First-principles data

crystal & space group & observed & method & lattice parameter along the a axis [Å] & c-axis length [Å] \\
\hline
GdAg₂ intermetallic & I4/mmm & a = 3.726 Å (C11 type) & optB88-vdW & 3.772 & 9.324 \\